Calculated properties

Crystal; Space group; Case; Functional; Remark; Result
monoclinic Ta4HfC5; C2/m; neutral O interstitial (O_i), 30-atom cell, from the pure elements; SevenNet-l3i5 (machine-learned potential); -; energy of formation 2.07 eV
(1 0 1) γ-AlTi surface; P4/mmm; 11.5 Å film; PBEsol; -; surface energy σ 1.89 J/m^2
tetragonal ReNCl4; I4; -; HSE06; doubtful; computed maximum bandgap in the neighbourhood of the Fermi energy 1.759 eV
trigonal PbGeSi4; P3m1; neutral Si vacancy (V_Si) (site 1 of 4), 24-atom cell; r2SCAN; -; average DOS within approximately ±0.4 eV of the Fermi level 0.232 states/eV per atom